Q: What does HISS give for an C atom in an interstitial position near the boundary between nitrided SiO2 and 4H-SiC polar faces (0.4 Å into the 4H-SiC from interface 1, the Si face, (0001), of 4H-SiC against nitrided SiO2, bonded to 4 Si at charge +2, bonded to 4 Si at charge -2) (remark: one site in one model; the defect moves or rebonds away from this site; the same calculation in HSE06 missed its lab check)?
A: The +1/0 CTL referenced to the 4H-SiC VBM is 1.54 eV, the 0/-1 CTL referenced to the 4H-SiC VBM is 2.57 eV and the -1/-2 CTL referenced to the 4H-SiC VBM is 3.24 eV.